Compound & Space group & System & Method & Ionisation energy [eV] \\
\hline
GaInTe₃ & Cc & (010) facet, 19.2 Å film & HSE12s & 5.78 \\
rutile HfO₂ & - & (001) facet, 6.4 Å film & r²SCAN & 6.70 \\
HgTl₂Se₂ & Pbam & (010) facet, 17.1 Å film & r²SCAN+rVV10 & 5.28 \\
Na3LaCl6 & R-3 & (10-10) surface, 8.1 Å film & r²SCAN+rVV10 & 7.06 \\
BiCuSrSe₃ & P2₁/m & (010) facet, 4.1 Å film & r²SCAN & 4.71 \\
PbCaBa & P4/nmm & (101) facet, 8.9 Å film & PBEsol & 3.64 \\
BiZnFr & P-6m2 & (11-20) facet, 9.4 Å film & PBEsol & 3.47 \\
ZnBaSe₂ & Pnma & (001) facet, 7.6 Å film & PBEsol & 4.78 \\
WYN₃ & Ama2 & (100) facet, 3.7 Å film & LDA & 4.36 \\
HgSb₂ & I4₁/amd & (110) facet, 8.2 Å film & HSE12s & 4.50 \\
CsBeBr3 & Cmc21 & (010) surface, 7.1 Å film & r²SCAN & 6.61 \\
In₂CuSe₃Cl & Cm & (010) facet, 8.2 Å film & r²SCAN & 5.13 \\